Formula; Symmetry; Theory; Remark; Result
CrO; C2/m; r2SCAN+U; -; magnetisation 0.00 T
Cu2Mn3O8; C2/m; r2SCAN+U; -; magnetisation 0.62 T
α-Co2Si; -; r2SCAN; -; "magnetisation 0.57 T; size of the spin polarisation at Fermi level 29 %; lead of parallel spins over the best other order 16 meV per magnetic atom"
FeBe5; F-43m; r2SCAN; -; "magnetisation 0.00 T; size of the spin polarisation at Fermi level 0.0 %; lead of parallel spins over the best other order -39.7 meV per magnetic atom"
Fr2RbCoF6; Fm-3m; r2SCAN+U; the magnetic order is undecided; magnetisation 0.23 T
Cr2SiO4; Fddd; r2SCAN+U; -; "magnetisation 0.00 T; lead of parallel spins over the best other order -144.3 meV per magnetic atom"
KPbNbTcO6; F-43m; HSE06+D3; -; magnetisation 0.00 T
CuVF6; P21/c; r2SCAN+U; -; "magnetisation 0.00 T; lead of parallel spins over the best other order -43 meV per magnetic atom"